r²SCAN predicts that a neutral Cd vacancy in CuCd2AlTe4 [I-42m] has a ΔM_tot per vacancy of 0.00 μB. r²SCAN+rVV10 predicts that a neutral vacancy on the copper sublattice in Cu₂CdSnTeSe₃ [Cm] has a ΔM_tot per vacancy of 0.00 μB. r²SCAN predicts that a neutral vacancy on the chromium sublattice in MgCr₂S₄ [C2/m] has a ΔM_tot per vacancy of 1.06 μB. r²SCAN predicts that a neutral vacancy on the magnesium sublattice in Mg₃Ga₂S₆ [R-3m] has a ΔM_tot per vacancy of 0.00 μB. r²SCAN+rVV10 gives a neutral vacancy on the silver sublattice in chalcopyrite AgAlTe₂ a ΔM_tot per vacancy of 0.00 μB. r²SCAN gives a neutral Cu vacancy in CeCuAgIn [F-43m] a ΔM_tot per vacancy of 0.00 μB. r²SCAN+rVV10 predicts that a neutral vacancy on the nitrogen sublattice in CaBe₂N₂ [I4/mcm] has a ΔM_tot per vacancy of 1 μB. r²SCAN+rVV10 gives a neutral vacancy on the selenium sublattice in BaMgCdSe₃ [Cmcm] a ΔM_tot per vacancy of 0.00 μB. r²SCAN predicts that a neutral vacancy on the gallium sublattice in MgPt₂Ga₂ [Pmmn] has a ΔM_tot per vacancy of 0.00 μB. r²SCAN predicts that a neutral S vacancy in Y2MgS3 [P-3m1] has a ΔM_tot per vacancy of 0.00 μB. r²SCAN predicts that a neutral vacancy on the indium sublattice in NaInS₂ [R-3m] has a ΔM_tot per vacancy of 1 μB. r²SCAN predicts that a neutral vacancy on the oxygen sublattice in CrIrO₄ [Cmmm] has a ΔM_tot per vacancy of -0.47 μB.